Sn5Ge5Si6 (Cm, no. 8), Sb atom occupying a Ge lattice site (site 2 of 5), 20% Sb
functional: HSE06
theoretical occupied-unoccupied gap: 0.000 eV

In2AsSb (P1), Se substituting for Sb (site 1 of 2), 1 in 8
functional: r²SCAN
theoretical occupied-unoccupied gap: 0.000 eV

Ga6AlN7 (Cm), neutral N vacancy (site 3 of 7), 28-atom cell
functional: PBEsol
theoretical occupied-unoccupied gap: 0.000 eV

Ag2SnTe3 (Cc, no. 9), Se atom occupying a Te lattice site (site 3 of 3), 1 in 18
functional: vdW-DF3-opt2
theoretical occupied-unoccupied gap: 0.052 eV

SnPt3S4Se4 (Cm, no. 8), neutral Pt vacancy (next to 3 S and 3 Se), 36-atom cell
functional: TM
remark: doubtful: the cell, or its vacuum, may be too small for this result
theoretical occupied-unoccupied gap: 0.195 eV

In3GaAs4 (Cm), Al substituting for Ga (site 1 of 2), 1 in 6
functional: r2SCAN+rVV10
theoretical occupied-unoccupied gap: 0.078 eV

NaCuTiS3 (Pnma), Pt substituting for Cu, 1 in 8
functional: r²SCAN
theoretical occupied-unoccupied gap: 0.000 eV

ZrPdSi (Pnma), Ni substituting for Si, 1 in 8
functional: HSE06
theoretical occupied-unoccupied gap: 0.000 eV

Sn5Ge3Si4 (P3m1, no. 156)
functional: HSE06
theoretical occupied-unoccupied gap: 0.000 eV

CdZn3STe3 (Pmm2, no. 25), Sb atom occupying a Te lattice site (next to 2 Cd and 2 Zn), 1 in 12
functional: HSE06
theoretical occupied-unoccupied gap: 0.409 eV
maximum spin magnetic moment on a single atom: 0.277 μ_B

In5Al3As2Sb6 (Pm, no. 6)
functional: optB88-vdW
theoretical occupied-unoccupied gap: 0.048 eV

melilite-type Sr2MnGe2OS6, P atom occupying an O lattice site, 1 in 4
functional: r²SCAN
remark: not the ground state
theoretical occupied-unoccupied gap: 0.460 eV

Ca3MnN3 (Cmcm, no. 63)
functional: PBEsol
theoretical occupied-unoccupied gap: 0.048 eV

wurtz-stannite MgCu2SiSe4, Cl atom occupying a Se lattice site (site 1 of 3), 1 in 16
functional: vdW-DF-cx
theoretical occupied-unoccupied gap: 0.213 eV

orthorhombic CuGeO3, As atom occupying an O lattice site (3-fold site), 1 in 18
functional: HSE06+D3(BJ)
remark: not the ground state
theoretical occupied-unoccupied gap: 1.337 eV
total spin magnetic moment of the cell: 3 μ_B
maximum spin magnetic moment on a single atom: 0.766 μ_B

rhombohedral KNbO3 (R3m, no. 160), Ni atom occupying a Nb lattice site, 11.1% Ni
functional: HSE06
theoretical occupied-unoccupied gap: 0.000 eV
maximum spin magnetic moment on a single atom: 0.049 μ_B

Si2GeSn (P-3m1, no. 164), neutral Si vacancy (next to 3 Ge and 1 Si), 32-atom cell
functional: TPSS
theoretical occupied-unoccupied gap: 0.000 eV

RbAlSbH (R3m, no. 160), neutral Sb vacancy, 32-atom cell
functional: HSE06
theoretical occupied-unoccupied gap: 0.000 eV

MgIn2Se4 (P-42m, no. 111), Sb atom occupying a Se lattice site, 1 in 16
functional: LDA
theoretical occupied-unoccupied gap: 0.095 eV

BaAgBiS3 (P21/m, no. 11), neutral Ba on the Bi site, 24-atom cell
functional: DD-r2SCANH
theoretical occupied-unoccupied gap: 0.000 eV

CdHgZn2Te4 (Cm, no. 8), Ga atom occupying a Hg lattice site, 1 in 4
functional: optB88-vdW
theoretical occupied-unoccupied gap: 0.000 eV

In2Al4P3Sb3 (P3m1, no. 156)
functional: vdW-DF
theoretical occupied-unoccupied gap: 0.000 eV

YNbNi2Sn2 (R3m, no. 160), neutral interstitial Sn, 24-atom cell
functional: LAK
theoretical occupied-unoccupied gap: 0.000 eV

GaAl6N3P4 (R3m, no. 160), neutral Al vacancy (site 5 of 6), 42-atom cell
functional: SCAN+rVV10
theoretical occupied-unoccupied gap: 0.000 eV